compound; space group; case; theory; remark; result
Pb5S3Se2; R-3m; -1.5% uniaxial strain along [0001]; GGA-PBEsol; -; volume 26.6 Å3/atom
Mg2SeTe; I-42d; -; r²SCAN; without LO-TO splitting; highest-frequency Γ mode without LO–TO splitting 305 cm⁻¹